| compound | space group | system | theory | ΔEf [eV atom⁻¹] |
|---|---|---|---|---|
| HfZr2C2 | C2/m, monoclinic | - | PBEsol | -0.84 |
| Sc2BiTe | Pbcm, orthorhombic | - | r2SCAN | -1.11 |
| Al2SiS | I-42d, tetragonal | - | HSE06+D3 | -0.39 |
| LuPt2Cu3 | P6/mmm, hexagonal | - | r2SCAN+rVV10 | -0.56 |
| GaV3O8 | Cm | - | r2SCAN+U | -2.33 |
| CuSbS3 | P21/c | - | r2SCAN+rVV10 | -0.13 |
| PaAu2 | P6/mmm, hexagonal | spin-unpolarized | r2SCAN+rVV10 | -0.53 |
| ZnNiGeO4 | P4122, tetragonal | - | r2SCAN+U | -1.74 |
| luzonite-type InGa3P4 | P-43m, cubic | - | r2SCAN | -0.46 |
| YMgGe | P-62m, hexagonal | - | r2SCAN | -0.68 |
| Dy2PtAl4Si2 | I4/mmm | - | r2SCAN | -0.80 |
| Rb2CN2 | C2/m, monoclinic | - | r2SCAN | -0.56 |
| Sc2SiSe | Cmcm, orthorhombic | - | r2SCAN+rVV10 | -1.40 |
| NaTl7S8O24F8 | Cm, monoclinic | - | HSE06 | -1.55 |
| YSeS | Immm, orthorhombic | - | r2SCAN | -1.94 |
| ZnIn2SeS3 | P2/m | - | r2SCAN+rVV10 | -0.80 |